DFT results

rev-vdW-DF2//r²SCAN+rVV10 predicts that the reaction [C4H9S]* + AlCl3 → Cl* + [C4H9S]AlCl2 at a full inhibitor layer of butanethiol (bound by BuSH → C4H9S* + ½ H2; 6.1 per nm²) on clean (111) surface of copper (1.48 nm² cell) (remark: not checked against measurements) has a transition-state energy (relative to the separated reactants) of 1.81 eV, an activation barrier (from the adsorbed state) of 2.19 eV, a reaction energy (from the separated reactants to the adsorbed products) of 1.71 eV and a reaction energy (from the separated reactants to the separated products) of 0.99 eV.

r²SCAN-D4//ωB97X-D3(BJ) predicts that the gas-phase dissociative ionization e⁻ + SnMe2(NMe2) → SnMe2 + NMe2⁺ + 2 e⁻ (remark: not checked against measurements; a ground state's spin is unsure; the ion is taken intact, though it has a lower isomer) has a thermochemical threshold energy at 0 K of 10.19 eV.

r²SCAN+rVV10 gives polar orthorhombic (Pca21) ZrO2 with Ce on 18.8% of the cation sites (stress-free, one quasi-random Zr26Ce6O64 cell) a lattice constant a of 5.318 Å, a lattice constant b of 5.146 Å and a lattice constant c of 5.167 Å.

HSE06+rVV10 on r²SCAN+rVV10 geometries predicts that Ni adatom on free-standing graphene with a divacancy having 4 edge C atoms substituted by N (remark: the same calculation in r2SCAN+rVV10 missed its lab check) has a binding energy (at its deepest site, against the free atom, positive if bound) of 7.25 eV and an energy relative to an adatom on the pristine sheet (at its deepest site) of -6.69 eV.

ωB97M-V with measured sublimation enthalpies and rev-vdW-DF2's formation energy of the solid gives the reaction 3 NiCp(NO)(g) + SiCl4(g) + 7/2 H2(g) → Ni3Si(s) + 3 CpH(g) + 3 NO(g) + 4 HCl(g) (remark: this method missed its lab check) a reaction enthalpy at 298 K of -0.48 eV.

PBE0-D3(BJ)/SMD//B3LYP-D4 predicts that the attack of H₃PO₄(aq) that breaks the Si–N bond of Si(NH₂)₂(OH)-NH₂ (a cluster representing silicon nitride) (3 further explicit waters, etchant at 1 mol/L, an alternative to the lowest path found, associative path) (remark: this method missed its lab check; ωB97M-V's Si-N barriers are far below those from measured etch rates) has a Gibbs energy barrier at 25 °C (largest rise from the reactants or any minimum reached first) of 44.3 kJ/mol.

r2SCAN meta-GGA gives an O atom (of a hydroxyl; neighbours Zn at 2.08 Å (which has 4 O), Zn at 2.13 Å (5 O), Zn at 2.16 Å (5 O); H at 0.978 Å; 0.98 Å from the defect) at interstitial H (charge -1; as a hydroxyl; nearest metals Zn at 2.3 Å, Zn at 2.4 Å, Zn at 2.8 Å, Zn at 2.8 Å and In at 2.8 Å) in amorphous In-Ga-Zn-O (In:Ga:Zn = 5:1:6) (remark: such values missed their lab check; a learned potential made the glass; it may ionize in a larger cell; metals trap two of the electrons, and in HSE06 such forms are almost never as stable as charge +1; includes a lasting rearrangement of the glass) a quadrupole coupling C_Q of ¹⁷O of -5.29 MHz and a field-gradient asymmetry η of 0.42.

PBEsol + transition-state theory with r²SCAN vibrations gives Ni5Al3 (Cmmm) (0.2 at.% excess Al, with the a axis shorter than b) (remark: the same calculation in r2SCAN missed its lab check on diffusion in compounds; a lower path may exist) a Arrhenius activation energy at 300 °C of the net-transport (not tracer) diffusivity of Al (along c) of 2.78 eV, a log10 of the net-transport (not tracer) diffusivity of Al in cm²/s at 100 °C (along c) of -39.6, a log10 of the net-transport (not tracer) diffusivity of Al in cm²/s at 300 °C (along c) of -26.9 and a log10 of the net-transport (not tracer) diffusivity of Al in cm²/s at 400 °C (along c) of -23.1.

scalar-relativistic r²SCAN gives an isolated Ne⁰–Bi⁰ atom pair (lowest electronic state found, classical scattering by the repulsive part of the potential, Bi striking Ne at rest, by laboratory energy) (remark: not checked against measurements) a nuclear stopping cross section (at 1136 eV) of 694 eV Å², a nuclear stopping cross section (at 3407 eV) of 1270 eV Å², a nuclear stopping cross section (at 11356 eV) of 2140 eV Å² and a nuclear stopping cross section (at 34068 eV) of 3160 eV Å².

DD-PBE0 on HSE06 geometries predicts that Reᵢ in c-elemental silicon (charge 0, spin 1/2, about D2 symmetry) (remark: sensitive to the k-mesh) has a net spin on all the Re atoms of 0.25 electrons and a net spin on all the Si atoms of 0.75 electrons.

binary-encounter-Bethe (BEB) theory on Hartree-Fock orbitals with an ωB97M-V threshold gives gaseous SiCl2Br2 (name: dibromodichlorosilane) (remark: not checked against measurements) a total electron-impact ionization cross section at 100 eV of 14.9 Å², a total electron-impact ionization cross section at 200 eV of 11.4 Å², a total electron-impact ionization cross section at 500 eV of 6.43 Å² and a total electron-impact ionization cross section at 1000 eV of 3.84 Å².

a mean-field microkinetic model on r²SCAN+rVV10//rev-vdW-DF2 (worse than guessing on published processes) gives thermal ALD of CoSi₂ on Si-terminated CoSi₂(111) using CoCl₂ and then Si₃H₈ (doses: 10 Pa for 2 s then 100 Pa for 10 s, with 5 s purges) (remark: this model missed its lab check; growth from the precursor alone may be false; some by-products' volatility is assumed; saturation is unsure, as dense layers rebuild the surface; no growth of CoSi2, with solid CoCl2 favoured; that may be false, as this functional puts deposition too far uphill; not yet steady) a net Co growth per cycle (100 °C) of 0.11 atoms/nm² and a net Si growth per cycle (100 °C) of 0.00 atoms/nm².

ωB97X-D3(BJ) predicts that gaseous SiH3I⁺ (doublet, cation of: iodosilane) has a Si-H distance (center to ligand) of 1.468 Å, a Si-I distance of 2.557 Å, a smallest H-Si-H angle of 116 degrees, a largest H-Si-H angle of 117 degrees, a smallest H-Si-I angle of 96 degrees and a largest H-Si-I angle of 103 degrees.

B2GP-PLYP-D3(BJ)//ωB97X-D3(BJ) predicts that the electron-attachment-induced fragmentation of vapor-phase RuFCl₂ into RuCl₂⁻ and neutral F (remark: not checked against measurements; an electronic state is unsure) has a thermochemical threshold energy at 0 K of 0.56 eV.

r²SCAN-D4//ωB97X-D3(BJ) gives the complex of ZrHF₃ with AlH₂F formed when ZrF₄ and AlH₃ exchange ligands in the gas phase (singlet) (remark: not checked against measurements) an enthalpy at 298 K relative to the separated reactants of -108.0 kJ/mol.

transition-state theory on HSE06-D3(BJ)//r²SCAN+rVV10 with a ωB97M-V cluster correction predicts that the etch step (*O)3ZrF + H2O(g) → (*O)2ZrF(OH)···*OH (H2O adding across the Zr-O back bond; Zr in place of the reacting Si atom) on SiO₂(101) surface in the α-cristobalite phase with a silanol number of 4.9 OH/nm² (single silanols) (1.63 nm² cell) (remark: r2SCAN+rVV10 missed its lab check on barriers) has a log10 of the rate of crossing the barrier in s⁻¹ (from the gas at 1 Torr, per free site, 250 °C) of 3.7, a log10 of the rate of crossing the barrier in s⁻¹ (from the gas at 1 Torr, per free site, 600 °C) of 3.2, a log10 of the rate constant of crossing the barrier in s⁻¹ (from the adsorbed state, 25 °C) of -0.8, a log10 of the rate constant of crossing the barrier in s⁻¹ (from the adsorbed state, 250 °C) of 5.1 and a log10 of the rate constant of crossing the barrier in s⁻¹ (from the adsorbed state, 600 °C) of 8.3.

r2SCAN meta-GGA predicts that an isolated [100] nanowire with a diameter of 0.98 nm, made of metallic rhodium (Rh) (Fm3̄m) (21 atoms per repeat) (remark: magnetic here, unlike the bulk, perhaps spuriously) has a mean change in bond length on relaxing from the ideal cut of -1.7 % and a largest distance between nuclei across the wire of 8.2 Å.

r²SCAN+rVV10 predicts that wurtzite AlN with 16.7% Zn and 16.7% Zr on the cation sublattice ((0001) film at 0% biaxial strain, one quasi-random Al32Zn8Zr8N48 cell) has a density of 4.245 g/cm³, an effective polar phonon frequency (perpendicular to c) of 582 cm-1 and an effective polar phonon frequency (along c) of 468 cm-1.

r²SCAN with semicore states predicts that an In atom (bonded to 6 O at 2.12 to 2.26 Å) in amorphous In-Zn oxide (In:Zn = 5:1) (defect-free, quenched sample 1) (remark: such values missed their lab check, which had only other elements; a learned potential made the glass) has a quadrupole coupling C_Q of ¹¹⁵In of 160 MHz.

ωB97M-V//r²SCAN+rVV10 predicts that the reaction [C2H3O2]* + Hf(OtBu)4 → OtBu* + [C2H3O2]Hf(OtBu)3* (Hf(OtBu)4 = tetrakis(tert-butoxo)hafnium) at a full inhibitor layer of acetic acid (bound by AcOH + OH* → C2H3O2* + H2O; 6.7 per nm²) on amorphous HfO2 with 6.7 OH per nm² (1.19 nm² cell) (remark: not checked against measurements; one patch of a glass that a learned potential made; other bonds change too) has a reaction energy (from the separated reactants to the adsorbed products) of 0.65 eV.

PBE0-D3(BJ)//ωB97X-D3(BJ) gives the gas-phase dissociative ionization e⁻ + SiMe3(NH2) → SiMe2(NH2)⁺ + CH3 + 2 e⁻ (remark: not checked against measurements) a thermochemical threshold energy at 0 K of 9.47 eV.

r²SCAN + T-matrix and Boltzmann transport predicts that C_In in zinc blende indium(III) phosphide (neutral, 1 unpaired electron, C relaxed off the site, 1e20 defects/cm³) (remark: this method missed its lab check; leaves out scattering by the defect's spin or reorientation) has a mean phonon-defect scattering rate from the force-constant change alone (0.5 THz) of 0.050 ns⁻¹, a mean phonon-defect scattering rate from the force-constant change alone (1 THz) of 1.6 ns⁻¹, a mean phonon-defect scattering rate from the force-constant change alone (1.5 THz) of 25 ns⁻¹, a mean phonon-defect scattering rate from the force-constant change alone (2 THz) of 63 ns⁻¹ and a mean phonon-defect scattering rate from the force-constant change alone (3 THz) of 100 ns⁻¹.

ωB97M-V/SMD//B3LYP-D4 gives the third intermediate in the aqueous cleavage of the Si-N bond of Si(OH)-NH at a corner of the cage Si4(NH)6, whose other corners bear H (a cluster model of silicon nitride) by water (helped by H3PO4) (3 further explicit waters, etchant at 1 mol/L, associative path; at this point: adduct) a Si-N Wiberg bond order (bond to the leaving group) of 0.43, an intrinsic atomic orbital charge on the central Si of 1.73 e and an intrinsic atomic orbital charge on the leaving N of -0.94 e.

rev-vdW-DF2 gives HCO(ads) → CH(ads) + O(ads) on Al-terminated RuAl(100) (remark: not checked against measurements) a reaction energy (each species adsorbed separately) of -0.51 eV.